Simulation summary

At the PBEsol on HSE06 geometries level, the Rh_Si defect in 3C-silicon carbide (3C polytype, charge -1, spin 1, about Cs symmetry, nucleus: C with 4 Si at 1.87 to 1.89 Å, 4.78 Å from the atom with the most spin, mean of 4 alike) (remark: the ground state is unsure) shows a ¹³C Fermi contact term a of 12.4 MHz, a b(¹³C) (where A∥ = a + 2b) of 0.68 MHz and a Voronoi atomic spin population ρ of 0.017 electrons.
At the r2SCAN meta-GGA level, Bi substituting for Ge at an undissociated screw dislocation in cubic germanium (Fd-3m) (Burgers vector 1/2⟨110⟩, line along ⟨110⟩, core structure: glide set, reconstructed with a double period, one defect per 16.1 Å of line) (remark: not checked against measurements) shows an ε(+1/0) − E_VBM,bulk at the core of 0.11 eV.
According to ωB97M-V/SMD//B3LYP-D4, the reaction of the HF2⁻ anion with Sn(OH)3–OSn(OH)3 (model compound for SnO2) that cleaves the Sn–O linkage in water (4 addl. explicit H2O, 1 M etchant, alt. path (not lowest found), ligand association at the metal first) (remark: this method missed its lab check; the metal has fewer neighbors than in many solids, so may react far more easily than its film; the metal may hold too few waters; ωB97M-V's barriers on metals are below measured ones; forms with a further bridge, which can be much lower, were left out) has an activation free energy at 25 °C (largest rise from the reactants or any earlier minimum) of 56.5 kJ/mol.
According to HSE06 hybrid DFT, a Ga vacancy with added 2 H near the interface of Si3N4 on the polar faces of Al0.25Ga0.75N (3.2 Å deep in Al0.25Ga0.75N, measured from interface 1, its cation face (0001) adjoining Si3N4) (remark: one site in one model; the defect moves or rebonds away from this site; not checked against measurements) has a binding energy w.r.t. 2 gas-phase H atoms (positive when bound), Fermi level at the valence band edge of Al0.25Ga0.75N of 7.34 eV.
According to rev-vdW-DF2, Hf(NH3)F2* dissociation into HfF2* and NH3* on the Hf/N-terminated HfN(100) surface has a length of the breaking Hf-N bond in the transition state of 3.09 Å, a ν_imag of the transition state (magnitude, slab frozen) of 152 cm-1, a Q_ads^TS (Bader, net) of -0.29 e and an E_ZPE(TS) − E_ZPE(IS) of -0.04 eV.
According to LAK ΔSCF on r2SCAN geometries, an O atom (of a hydroxyl; neighbours Ga at 1.91 Å (which has 4 O), Zn at 2.03 Å (4 O), Zn at 2.12 Å (4 O); H at 1.027 Å; 1.03 Å from the defect) at interstitial H (charge -1; as a hydroxyl; nearest metals Zn at 2.5 Å, Ga at 2.5 Å, Zn at 2.5 Å, Ga at 2.6 Å and Ga at 3.0 Å) in amorphous Ga-Zn oxide (Ga:Zn = 1:1) (remark: a learned potential made the glass; metals trap two of the electrons; includes a lasting rearrangement of the glass; without the cell's charged background, about 0.2 eV higher per unit of positive charge) has an O 1s core-level binding energy shift relative to the O average in the defect-free film of 1.69 eV.
According to DD-r2SCAN, Nb on Zr's site next to interstitial H in monoclinic ZrO2 (P21/c) (in its lowest form at each charge) (remark: the supercell may bias an open shell's anisotropy; not checked against measurements) has an algebraically smallest eigenvalue of Pij, the elastic dipole tensor, in the -1 charge state with EF at the valence-band edge (positive if the crystal expands) of -4.0 eV, an intermediate principal double-force moment of the defect (elastic dipole, positive = expansive), charge -1, Fermi level at the top of the valence band of 1.7 eV and a largest principal value of the elastic dipole tensor in charge state -1 with the Fermi level at the VBM (positive for lattice expansion) of 5.5 eV.
At the r2SCAN+rVV10 level, Si DB with Si_2O backbonding near the Al2O3/Si(001) interface (0.6 Å into the Si from interface 2, the lower (001) face of Si against Al2O3, total charge 0, reaction: Si• + H2 → Si-H + H) (remark: one path at one site in one model; the same calculation in HSE06 missed its lab check) shows a reaction energy at infinite separation of reactants and products of 1.13 eV.
According to DFT (PBEsol), the band of the torsion of OH bonded to Hf (the higher in wavenumber of 2 such; one mode per cell) at the reacting site before the step O-Hf(C5H5)(OH)2* + H2O → O-Hf(OH)3* + CpH (earlier: HfCp(NMe2)3 binds at O-H and loses NMe2 as HNMe2, then H2O replaces the grafted group's NMe2 with OH, releasing HNMe2 (twice)) on α-cristobalite SiO2(101) with a single-silanol density of 4.9 nm⁻² (in-plane cell area of 1.6 nm²) (remark: such values missed their lab check in r2SCAN+rVV10; less sure, as it couples to atoms that were held) has a harmonic vibrational frequency of 595 cm-1.
At the r2SCAN molecular dynamics level, the recoil ejection of F from the surface of fluorinated (-111) surface of monoclinic HfO2 with 18.3 fluorine atoms per square nanometer (outward normal impulse on an outermost fluorine atom bound to 1 surface hafnium atom, recoil energy 7.656 eV, one trajectory in a 1.31 nm² simulation cell at 0 K) shows a force on fluorine directed back towards the surface at 6.35 fs of 4.03 eV/Å, a force on fluorine directed back towards the surface at 13.81 fs of 3.10 eV/Å, a force on fluorine directed back towards the surface at 21.24 fs of 2.25 eV/Å, a force on fluorine directed back towards the surface at 31.92 fs of 1.32 eV/Å, a force on fluorine directed back towards the surface at 44.6 fs of 0.75 eV/Å and a force on fluorine directed back towards the surface at 58.98 fs of 0.40 eV/Å.
According to LAK on r2SCAN geometries, an In atom (bonded to 6 O; 3.50 Å from the defect) at an O vacancy (charge +2; the missing O was bonded to 4 In; nearest metals In at 2.2 Å, In at 2.4 Å, In at 2.6 Å, In at 2.7 Å and In at 3.5 Å) in amorphous In-Ga oxide (In:Ga = 2:1) (remark: such values missed their lab check, which had only other elements; a learned potential made the glass; the sign means little, as η is near 1) has an indium-115 quadrupolar coupling C_Q of 116 MHz.
According to r2SCAN+rVV10, the band of the bend of NH bonded to Hf and Si (one mode per cell) at the reacting site after the step N-H* + Hf(NMe2)4 → N-Hf(NMe2)3* + HNMe2 on a-Si3N4 surface model with NH2 and NH terminations (areal densities of 4.3 and 4.3 nm⁻², respectively) (in-plane cell area of 1.2 nm²) (remark: not checked against measurements; one small patch, and a learned potential made the glass; the product may have lower forms) has an infrared band strength per cell for out-of-plane polarisation of 35 km/mol.